GaAs with 10^18.94 zinc dopant atoms per cubic centimetre, synthesized at 600 °C with the anion share set to 0.55
functional: HSE (33% exact exchange) defect energies in mass action
base-10 logarithm of the hole concentration per cm³: 18.94
log10 of the number of compensating elementary charges per cm³: 13.45
dopant supersaturation: -0.215 eV

lithium-doped ZnTe with a dopant concentration of 10^17 cm⁻³, annealed at 500 °C after growth at 825 °C, an anion share of 1 and a hydrogen partial pressure of 10^−1 bar
functional: VASP (PBEsol with hybrid band edges)
base-10 logarithm of the hole concentration per cm³: 17.42
log₁₀(solubility/cm⁻³): 20.74
dopant supersaturation: -0.840 eV

thallium-doped SnSe with a dopant concentration of 10^20.2 cm⁻³, grown at 500 °C with anion share 1 and a hydrogen partial pressure of 10^0 bar
functional: VASP (PBEsol)
base-10 logarithm of the hole concentration per cm³: 20.29
acceptor ionization energy: 0.00121 eV
log10 of the number of compensating elementary charges per cm³: 14.63
dopant supersaturation: -0.353 eV

aluminum-doped 4H-SiC with a doping concentration of 10^18.9 cm⁻³, grown at 1525 °C and anion share 0.8
functional: VASP (PBEsol with hybrid band edges)
base-10 logarithm of the hole concentration per cm³: 16.54
acceptor ionization energy: 0.354 eV
log10 of the number of compensating elementary charges per cm³: 15.57
dopant supersaturation: -0.226 eV

GaSb with 10^19.65 zinc dopant atoms per cubic centimetre, synthesized at 700 °C with the anion share set to 0.73
functional: our DFT code (r²SCAN)
base-10 logarithm of the hole concentration per cm³: 19.65
acceptor ionization energy: 0.0106 eV
dopant supersaturation: -0.744 eV

MgTe with 45% ZnTe, doped with 10^15.4 cm⁻³ Li, grown at 600 °C with anion share 1
functional: HSE (33% exact exchange) defect energies in mass action
base-10 logarithm of the hole concentration per cm³: 15.38
log10 of the number of compensating elementary charges per cm³: 12.26

GaSb with 10^20.21 zinc dopant atoms per cubic centimetre, synthesized at 700 °C with the anion share set to 0.6
functional: HSE (33% exact exchange) defect energies in mass action
base-10 logarithm of the hole concentration per cm³: 20.21
log10 of the number of compensating elementary charges per cm³: 16.8
dopant supersaturation: -0.229 eV

SnS with 10^20.15 sodium dopant atoms per cubic centimetre, synthesized at 400 °C with the anion share set to 0.9
functional: HSE (33% exact exchange) defect energies in mass action
base-10 logarithm of the hole concentration per cm³: 20.15
log₁₀(solubility/cm⁻³): 19.48
dopant supersaturation: 0.219 eV

675 °C-annealed WS2 with a MoS2 content of 20% and niobium doping of 10^16.8 cm⁻³ (growth conditions: 800 °C, anion share 0.6, 10^−4 bar hydrogen)
functional: VASP (PBEsol with hybrid band edges)
remark: hydrogen from H2 or its compound with the anion, whichever gives it the lower chemical potential
base-10 logarithm of the hole concentration per cm³: 16.21
dopant supersaturation: -1.31 eV

MoSe2 with 10^20 niobium dopant atoms per cubic centimetre, synthesized at 900 °C with the anion share set to 0.7
functional: VASP (PBEsol with hybrid band edges)
base-10 logarithm of the hole concentration per cm³: 19.07
acceptor ionization energy: 0.147 eV
log₁₀(solubility/cm⁻³): 20.56
dopant supersaturation: -0.414 eV

MoS2, doped with 10^18.3 cm⁻³ Nb, grown at 480 °C with anion share 0.7
functional: VASP (PBEsol with hybrid band edges)
base-10 logarithm of the hole concentration per cm³: 17.27
acceptor ionization energy: 0.177 eV
dopant supersaturation: -0.415 eV

ZnTe, doped with 10^18.82 cm⁻³ P, grown at 1000 °C with anion share 1
functional: VASP (PBEsol)
base-10 logarithm of the hole concentration per cm³: 19.54
acceptor ionization energy: 0.0447 eV
log10 of the number of compensating elementary charges per cm³: 15.13
dopant supersaturation: -0.241 eV

BAs with 10^20.03 beryllium dopant atoms per cubic centimetre, synthesized at 900 °C with the anion share set to 0.5
functional: VASP (PBEsol)
base-10 logarithm of the hole concentration per cm³: 20.03
acceptor ionization energy: 0.0454 eV
log₁₀(solubility/cm⁻³): 19.87
dopant supersaturation: 0.0827 eV

375 °C-annealed GaP with a GaAs content of 20% and mercury doping of 10^16.5 cm⁻³ (growth conditions: 725 °C, anion share 0.5, 10^−1.5 bar hydrogen)
functional: HSE (33% exact exchange) defect energies in mass action
base-10 logarithm of the hole concentration per cm³: 16.39
dopant supersaturation: -0.00354 eV

Zn-doped CuGaSe2 (10^20.4 cm⁻³) grown at 900 °C with an anion share of 1 and a Cu share of 1
functional: HSE (33% exact exchange) defect energies with mass action
base-10 logarithm of the hole concentration per cm³: 19.91
dopant supersaturation: -0.0956 eV

CuI, doped with 10^15.1 cm⁻³ Li and 10^15 cm⁻³ Cd, grown at 285 °C with anion share 1
functional: VASP (PBEsol with hybrid band edges)
base-10 logarithm of the hole concentration per cm³: 19.30
acceptor ionization energy: 0.150 eV
log10 of the number of compensating elementary charges per cm³: 17.23
log₁₀(solubility/cm⁻³): 21.34
dopant supersaturation: -0.529 eV

WS2 with a MoS2 content of 40% and niobium doping of 10^20.43 cm⁻³, for a growth temperature of 1100 °C and an anion share of 0.8
functional: VASP (PBEsol)
base-10 logarithm of the hole concentration per cm³: 20.43
log₁₀(solubility/cm⁻³): 20.94
dopant supersaturation: -0.380 eV

GaAs, doped with 10^20.7 cm⁻³ Zn, grown at 1000 °C with anion share 0.5
functional: VASP (PBEsol with hybrid band edges)
base-10 logarithm of the hole concentration per cm³: 20.27
acceptor ionization energy: 0.0223 eV
dopant supersaturation: 0.104 eV

ZnTe with 10% CdTe, doped with 10^19.35 cm⁻³ As, grown at 1000 °C with anion share 0.5
functional: VASP (PBEsol with hybrid band edges)
base-10 logarithm of the hole concentration per cm³: 19.33
acceptor ionization energy: 0.0519 eV
log10 of the number of compensating elementary charges per cm³: 17.82
dopant supersaturation: 0.0878 eV

10^19.8 cm⁻³ Al-doped Si after growth at 650 °C in 10^−2 bar of hydrogen followed by an anneal at 375 °C
functional: VASP (PBEsol with hybrid band edges)
base-10 logarithm of the hole concentration per cm³: 19.63
acceptor ionization energy: 0.0327 eV
dopant supersaturation: 0.596 eV

10^19.75 cm⁻³ Al-doped Ge after growth at 675 °C in 10^−1.5 bar of hydrogen followed by an anneal at 675 °C
functional: VASP (PBEsol with hybrid band edges)
base-10 logarithm of the hole concentration per cm³: 19.75
log₁₀(solubility/cm⁻³): 20.20
dopant supersaturation: -0.222 eV

(As, Al)-codoped ZnTe (10^18 and 10^18.5 cm⁻³, respectively) grown at 1000 °C and an anion share of 0.66
functional: our DFT code (r²SCAN)
base-10 logarithm of the hole concentration per cm³: 18.88
acceptor ionization energy: 0.0447 eV
log₁₀(solubility/cm⁻³): 20.05
dopant supersaturation: -0.515 eV

BP, doped with 10^17.3 cm⁻³ Be, grown at 850 °C with anion share 0.6
functional: VASP (PBEsol with hybrid band edges)
base-10 logarithm of the hole concentration per cm³: 17.20
acceptor ionization energy: 0.0792 eV
dopant supersaturation: -0.291 eV

GaSb, doped with 10^19.55 cm⁻³ Be, grown at 700 °C with anion share 0.7
functional: VASP (PBEsol)
base-10 logarithm of the hole concentration per cm³: 19.63
log₁₀(solubility/cm⁻³): 20.46
dopant supersaturation: -0.453 eV

475 °C-annealed GaP with an InP content of 25% and beryllium doping of 10^19.3 cm⁻³ (growth conditions: 1000 °C, anion share 0.5, 10^−1 bar hydrogen)
functional: our DFT code (r²SCAN)
base-10 logarithm of the hole concentration per cm³: 19.30
log10 of the number of compensating elementary charges per cm³: 14.12
log₁₀(solubility/cm⁻³): 19.97
dopant supersaturation: -0.347 eV

InSe with 10^17.45 cadmium dopant atoms per cubic centimetre, synthesized at 650 °C with the anion share set to 0.8
functional: HSE06 defect energies in mass action
base-10 logarithm of the hole concentration per cm³: 16.83
log₁₀(solubility/cm⁻³): 17.38
dopant supersaturation: 0.0215 eV

germanium containing 10^20.25 gallium atoms per cm³ and grown at 900 °C
functional: our DFT code (r²SCAN)
base-10 logarithm of the hole concentration per cm³: 20.25
acceptor ionization energy: 0.00847 eV

4H-SiC, doped with 10^18.05 cm⁻³ Ga, grown at 1400 °C with anion share 1
functional: VASP (PBEsol with hybrid band edges)
base-10 logarithm of the hole concentration per cm³: 15.07
log10 of the number of compensating elementary charges per cm³: 13.86
log₁₀(solubility/cm⁻³): 17.80
dopant supersaturation: 0.155 eV

GaSe with 10^18 cadmium dopant atoms per cubic centimetre, synthesized at 900 °C with the anion share set to 0.77
functional: VASP (PBEsol with hybrid band edges)
base-10 logarithm of the hole concentration per cm³: 16.13
dopant supersaturation: -0.139 eV

AlSb with an AlAs content of 40% and beryllium doping of 10^19.9 cm⁻³, for a growth temperature of 900 °C and an anion share of 0.7
functional: VASP (PBEsol with hybrid band edges)
base-10 logarithm of the hole concentration per cm³: 19.59
dopant supersaturation: 0.189 eV

GaSb with an AlSb content of 33% and germanium doping of 10^19.6 cm⁻³, for a growth temperature of 700 °C and an anion share of 0.5
functional: VASP (PBEsol with hybrid band edges)
base-10 logarithm of the hole concentration per cm³: 19.46
log₁₀(solubility/cm⁻³): 20.26
dopant supersaturation: -0.157 eV

GaP with 10^16.9 beryllium dopant atoms per cubic centimetre, synthesized at 720 °C with the anion share set to 0.5
functional: VASP (PBEsol with hybrid band edges)
base-10 logarithm of the hole concentration per cm³: 16.88
acceptor ionization energy: 0.0392 eV
dopant supersaturation: -0.751 eV